Simulation summary

Al₄GaSb₅ (space group Imm2, #44) was studied in r²SCAN+rVV10, where its incompressibility equals 57 GPa.
O₆Pb₂Pt (space group Pnnm, #58) was studied in r2SCAN meta-GGA, where its incompressibility equals 105 GPa.
Within DFT (PBEsol), MgPd₂Sb (space group Fm3̄m, #225) is found to have an incompressibility of 123 GPa.
MgZn2N2 (space group P-3m1) was studied in r2SCAN meta-GGA, where its incompressibility equals 144 GPa.
Within r2SCAN meta-GGA, RhZr₃ (space group I4̄2m, #121) (NM calculation) is found to have an incompressibility of 121 GPa.
AuPt₂ (space group P3̄m1, #164) was studied in r2SCAN meta-GGA, where its incompressibility equals 229 GPa.
AsIn₂Te (space group P4/mmm, #123) was studied in r2SCAN meta-GGA, where its incompressibility equals 58 GPa.
Li₄Nb₃O₁₂Te (space group P1, #1) was studied in r2SCAN meta-GGA, where its incompressibility equals 117 GPa.
Within r2SCAN meta-GGA, MgSc2O4 (space group Fd-3m) is found to have an incompressibility of 156 GPa.
Within r²SCAN+U, Fe₂GeO₅ (space group Pnnm, #58) is found to have an incompressibility of 128 GPa.
Within r²SCAN+rVV10, BSc₅Se₄ (space group R3̄m, #166) is found to have an incompressibility of 86 GPa.
La3InTe6 (space group Pnnm) was studied in r2SCAN meta-GGA, where its incompressibility equals 48 GPa.
Within r2SCAN meta-GGA, B₂K₂O₆Sn (space group R3̄m, #166) is found to have an incompressibility of 85 GPa.
AlMg₂Mn₃ (space group P6₃/mmc, #194) was studied in r2SCAN meta-GGA, where its incompressibility equals 62 GPa.
Within r²SCAN+rVV10, AsFSrZn (space group P4/nmm, #129) is found to have an incompressibility of 63 GPa.
As₄CdGe₂Zn (space group I4̄, #82) was studied in r2SCAN meta-GGA, where its incompressibility equals 65 GPa.
OTi₅ (space group C2/m, #12) was studied in r2SCAN meta-GGA, where its incompressibility equals 145 GPa.
Within r2SCAN meta-GGA, Ru₃Sc₅ (space group P6₃/mcm, #193) is found to have an incompressibility of 105 GPa.
Within r2SCAN meta-GGA, Mg₆MnS₈ (space group Fm3̄m, #225) is found to have an incompressibility of 71 GPa.
Within r²SCAN+rVV10, GaPSZn (space group R3m, #160) is found to have an incompressibility of 85 GPa.
Within r2SCAN meta-GGA, HfOZr₂ (space group C2/c, #15) is found to have an incompressibility of 145 GPa.
AgCdInPo₃ (space group Cm, #8) was studied in r²SCAN+rVV10, where its incompressibility equals 38 GPa.
Within r2SCAN meta-GGA, B₃InO₆ (space group Ibam, #72) is found to have an incompressibility of 162 GPa.
CaNb2N3 (space group P63/mcm) was studied in r2SCAN meta-GGA, where its incompressibility equals 249 GPa.
Cu2BeSnTe4 (space group I-42m) was studied in r²SCAN+rVV10, where its incompressibility equals 56 GPa.
Within r²SCAN+rVV10, cobalt diarsenide (space group P2₁/c, #14) is found to have an incompressibility of 147 GPa.
F₂Sr₂Zn (space group I4/mmm, #139) was studied in r2SCAN meta-GGA, where its incompressibility equals 37 GPa.
Within r²SCAN+rVV10, Ca3MgSe4 (space group P4/mmm) is found to have an incompressibility of 56 GPa.
Within r2SCAN meta-GGA, yttrium pyrogermanate (space group P2₁/c, #14) is found to have an incompressibility of 127 GPa.
In₂Te₆Zn₃ (space group C2, #5) was studied in r²SCAN+rVV10, where its incompressibility equals 37 GPa.
Cd₃O₉Ru₂ (space group P1̄, #2) was studied in r2SCAN meta-GGA, where its incompressibility equals 75 GPa.
Cu2ZrTe3 (space group C2/m) was studied in r2SCAN meta-GGA, where its incompressibility equals 44 GPa.